DFT results

## wurtzite AlN (P63mc), Ca on Al's site next to interstitial H, charge -1, spin 1/2, about Cs symmetry, nucleus: Al with 4 N at 1.88 to 1.90 Å, 4.02 Å from the atom with the most spin
r²SCAN on HSE06 geometries results
remark: this charge is never the stable one
quadrupole coupling eQVzz/h of ²⁷Al: 1.99 MHz
net spin on the atom (in its Voronoi cell): 0.010 electrons